Simulation summary

Q: What does MACE-MPA-0 (machine-learned potential) give for Te on the Cl site (TeCl) in Mg2PCl (R3m, #160) (1 in every 7 substituted)?
A: The substitution energy E_sub is 0.45 eV.

Task: estimate the PBE+D3(BJ) result for Cr on the Mo site (CrMo) (site 3 of 3) in ordered W0.25Mo0.75S2 (Pmm2, #25) (1 in every 6 substituted) (remark: doubtful).
Answer: substitution energy E_sub 0.78 eV

Task: estimate the PBEsol+D3(BJ) result for Si on the B site (SiB) in boron thiophosphate (I-4, #82) (1 in every 5 substituted) (remark: doubtful: it includes the strain energy of another functional's geometry).
Answer: substitution energy E_sub 0.99 eV

Task: estimate the optB88-vdW result for As on the Se site (AsSe) (site 1 of 2) in Cd3S2Se (P3m1, #156) (1 in every 6 substituted) (remark: doubtful: it includes the strain energy of another functional's geometry).
Answer: substitution energy E_sub 1.95 eV

Task: estimate the r2SCAN result for Cu substituting for Ni in Co3Ni2Si10 (P-1) (1 in 4).
Answer: substitution energy E_sub 1.64 eV

Task: estimate the r2SCAN result for N substituting for C (next to 3 Nb and 3 Ta) in Ta2NbC3 (P-3m1) (1 in 12).
Answer: substitution energy E_sub -0.98 eV

Task: estimate the PET-MAD-S 1.6 (machine-learned potential) result for Cl on the Te site (ClTe) (site 1 of 3) in ordered MoSe0.5Te1.5 (P3m1, #156) (1 in every 12 substituted) (remark: doubtful: it includes the strain energy of another functional's geometry).
Answer: substitution energy E_sub -0.33 eV

Task: estimate the PET-OMat-S (machine-learned potential) result for Se on the Sb site (SeSb) in ordered AlAs0.5Sb0.5 (P-4m2, #115) (1 in every 8 substituted).
Answer: substitution energy E_sub -0.88 eV

Task: estimate the MS2 result for Sb on the P site (SbP) (site 4 of 5) in ordered In0.6Al0.4P (Cm, #8) (1 in every 15 substituted) (remark: doubtful: it includes the strain energy of another functional's geometry).
Answer: substitution energy E_sub 1.15 eV

Task: estimate the r2SCAN result for W substituting for Ti in rock-salt TiC (Fm-3m) (1 in 16).
Answer: substitution energy E_sub 1.15 eV

Task: estimate the PBE+D3(BJ) result for C on the N site (CN) (site 4 of 4) in Si2GeN4 (P21/m, #11) (1 in every 16 substituted) (remark: doubtful: it includes the strain energy of another functional's geometry).
Answer: substitution energy E_sub 3.46 eV

Task: estimate the LDA result for Zr on the In site (ZrIn) (site 2 of 3) in ordered Ga0.5In1.5O3 (R3, #146) (1 in every 12 substituted) (remark: doubtful: it includes the strain energy of another functional's geometry).
Answer: substitution energy E_sub -4.25 eV